First-principles data

Q: What does GFN1-xTB (tight binding) give for SiGe2 (No. 20)?
A: The mean atomic volume is 21.6 Å^3/atom.

Q: What does DFT (PBEsol) give for RuIr (No. 166)?
A: The DOS near E_F (about ±0.2 eV) is 0.890 states/eV per atom and the Fermi velocity averaged over the Fermi surface is 7.110 10⁵ m/s.

Task: estimate the DFT (PBEsol) result for SnSi2Ge3 (No. 156).
Answer: mean atomic volume 23.6 Å^3/atom

Task: estimate the DFT (PBEsol) result for Cd2Sn4S3Se3 (No. 10).
Answer: mean atomic volume 23.7 Å^3/atom

Task: estimate the r2SCAN+D3(BJ)-ATM+SOC result for hafnium-site titanium (Ti_Hf) in CdI2-type hafnium disulfide (1/9 substitution) (remark: doubtful: it includes the strain energy of another functional's geometry).
Answer: substitution energy E_sub 1.07 eV

Q: What does PBE+D3(BJ) give for a nanosheet of LiPO2H2 (No. 12) (1-layer slab)?
A: The geometric thickness (center to center of the outermost atoms) is 5.275 Å, the unit-cell parameter a is 5.254 Å and the b-axis length is 9.196 Å.

Q: What does DFT (PBEsol) give for a (111) slab of Rh (rhodium metal) (thickness ≈ 11 Å, Ni substituted for the outermost Rh)?
A: The DOS near E_F (about ±0.2 eV) is 1.802 states/eV per atom, the spin polarization P close to the Fermi level is -24.55 % and the maximum spin magnetic moment on a single atom is 0.582 μB.

Task: estimate the EAM (force field) result for L10 PdAu (No. 123).
Answer: bulk modulus B_0 177 GPa

Task: estimate the DFT (PBE) result for Sn2PtS3Se3 (No. 8).
Answer: hole effective mass m_h* harmonically averaged over directions 0.705 m0

Task: estimate the DFT (PBEsol) result for TiNb3Li4 (No. 229).
Answer: ρ 4.962 g/cm^3, mean nearest-neighbour distance 2.680 Å, unit-cell parameter a 6.190 Å, average bond length from Nb to its 8 closest atoms 2.680 Å and average bond length from Ti to its 8 closest atoms 2.680 Å

Q: What does hybrid DFT (HSE06) give for CoAuC2Se2 (No. 7)?
A: The calculated band-gap energy is 0.00 eV.

Q: What does DFT (PBEsol) give for the (0 1 0) facet of MgZn2Se3 (No. 44) (6.1 Å thick)?
A: The electron affinity χ is 4.00 eV.